First-principles data

Task: estimate the optB88-vdW on rev-vdW-DF2 geometries result for an ordered monolayer of the phosphonic acid C7H9O3P (R-PO(OH)2 → RPO3H* + ½ H2, R = benzyl) on clean rhodium (111) surface (remark: not checked against measurements; a small difference, which magnifies errors).
Answer: incremental reaction energy per added molecule (3.22 → 4.02 nm⁻², negative if exothermic) -1.9 eV and incremental reaction energy per added molecule (4.02 → 4.60 nm⁻², negative if exothermic) -1.1 eV

Task: estimate the RPBE//rev-vdW-DF2 result for dissociation of adsorbed AlH(CH<sub>3</sub>)Cl into Al(CH<sub>3</sub>)Cl* and H* on Al-terminated NiAl(100).
Answer: E<sub>a</sub> from the adsorbed reactant 0.35 eV and transition-state energy relative to the gas-phase reactant -1.51 eV

Q: What does rev-vdW-DF2 give for the decomposition of HI* to H* and I* on the (10-12) surface of TaSi<sub>2</sub>, Si-terminated and precovered with 7.9 Si per nm² (lateral cell area: 1.53 nm²) (remark: this method missed its lab check on clean surfaces' barriers; the surface itself rearranges)?
A: The reverse activation energy relative to the separately adsorbed products is 1.10 eV.

Task: estimate the DD-r2SCAN result for Fe<sub>Hf</sub> in ordered Hf<sub>0.5</sub>Zr<sub>0.5</sub>O<sub>2</sub> (space group Pc) (net magnetization 5 μB (q = +1), 6 μB (q = 0)) (remark: the same atoms are lower as another defect; the spin is unsure; such values missed their lab check).
Answer: reorganisation energy λ for q = +1, starting at the q = 0 equilibrium geometry 0.89 eV, mean number of phonons emitted (Huang–Rhys factor) on relaxing in charge state +1 from the charge 0 geometry 23, effective phonon energy ħΩ in charge state +1, along the +1/0 configuration coordinate 31 meV, reorganisation energy λ for q = 0, starting at the q = +1 equilibrium geometry 1.28 eV, mean number of phonons emitted (Huang–Rhys factor) on relaxing in charge state 0 from the charge +1 geometry 35 and effective phonon energy ħΩ in charge state 0, along the +1/0 configuration coordinate 31 meV

Q: What does r²SCAN give for a Ga atom (bonded to 4 O; 3.10 Å from the defect) at interstitial H (charge -1; as H on metal; nearest metals Ga at 1.6 Å, Zn at 1.8 Å, Ga at 3.0 Å, Ga at 3.1 Å and Ga at 3.2 Å) in amorphous Ga-Zn mixed oxide with a molar Ga-to-Zn ratio of 2:1 (remark: such values missed their lab check; a learned potential made the glass; usually not the lowest form at this charge; includes a lasting rearrangement of the glass)?
A: The C_Q (e²qQ/h) of ⁷¹Ga is -22.7 MHz and the η (EFG) is 0.36.

Q: What does r2SCAN+rVV10 give for a gain peak (mostly the antisymmetric C-H stretch of CH3 bonded to N) in the infrared difference spectrum (after less before, reacting groups only, field normal to the surface, 20 cm-1 line width) of the step Zn-O-H* + Hf(NMe2)4 → Zn-O-Hf(NMe2)3* + HNMe2 (earlier: ZnMe2 binds at O-H and loses Me as CH4, then H2O replaces the grafted group's Me with OH, releasing CH4) on α-cristobalite SiO2(101) with 4.9 single silanols per nm² (1.6 nm² cell) (remark: not checked against measurements; the product may have lower forms)?
A: The ΔI<sub>IR</sub> gained per cell (equal-height single line) is 31 km/mol.

Task: estimate the r²SCAN result for vacancy-mediated Pd diffusion in niobium disilicide (space group P6<sub>2</sub>22) (substitutional on the Si site, paired with a Si vacancy, chemical potentials limited by the elemental phases or spontaneous vacancy formation, competing compounds neglected) (remark: this method missed its lab check; diffusion in real samples may be far faster).
Answer: activation energy of diffusion with equilibrium vacancies, Nb-rich 2.27 eV and activation energy of diffusion with equilibrium vacancies, Si-rich 3.07 eV

Task: estimate the LAK + defect scattering theory result for the (N<sub>i</sub>–v<sub>Ni</sub>) defect complex in trinickel silicide (space group Pm-3m) (remark: not checked against measurements; may not be converged with the cell's size).
Answer: dρ_0/dc (c → 0) 61.7 μΩ cm per at.%

Q: What does PBE0-D3(BJ) on r2SCAN+rVV10 geometries give for the reaction Si-O + HBr → Si-Br + H-O of one molecule with one Si-O bond in Si<sub>4</sub>O<sub>5</sub>N<sub>2</sub> (amorphous) (single typical site: bond length 1.61 Å, Si under attack with 3 O and 1 N neighbors, departing O with 2 Si neighbors and a bond angle of 149°) (remark: barely checked against measurements; a learned potential made the glass; probably about 0.2 eV too low, to judge by coupled cluster on molecules; the attacked bond doesn't fully break)?
A: The saddle-point energy (isolated molecule + pristine glass taken as zero) is 2.07 eV and the activation energy relative to the molecule's lowest-energy state next to the bond is 0.68 eV.

Q: What does r2SCAN+rVV10//rev-vdW-DF2 give for the reaction HCO* → CH* + O* on Si-terminated Mo5Si3(110) (remark: not checked against measurements)?
A: The reaction energy with each species adsorbed separately is -1.59 eV.

Task: estimate the r²SCAN result for an In atom (bonded to 5 O; 2.55 Å from the defect) at interstitial H (charge -1; as a hydroxyl; nearest metals In at 2.6 Å, Zn at 2.6 Å, In at 2.6 Å, In at 2.9 Å and Zn at 2.9 Å) in amorphous In-Zn mixed oxide with a molar In-to-Zn ratio of 1:1 (remark: not checked against measurements; a learned potential made the glass; metals trap two of the electrons, and in HSE06 such forms are almost never as stable as charge +1; includes a lasting rearrangement of the glass; without the cell's charged background, about 0.2 eV higher per unit of positive charge; with the core hole its sign may differ).
Answer: initial-state indium 1s core-electron binding energy minus its mean value in the film without defects 0.40 eV and initial-state chemical shift of the In 1s XPS binding energy from the same atom's defect-free value 0.33 eV

Task: estimate the PW6B95-D3(BJ)//ωB97X-D3(BJ) result for the vapor-phase ligand metathesis of SiH<sub>2</sub>I<sub>2</sub> with SiCl(CH<sub>3</sub>)<sub>3</sub> giving SiHClI<sub>2</sub> and SiH(CH<sub>3</sub>)<sub>3</sub> (remark: not checked against measurements).
Answer: H(TS) − H(separated reactants) at 298 K on the singlet (S = 0) surface 159.7 kJ mol⁻¹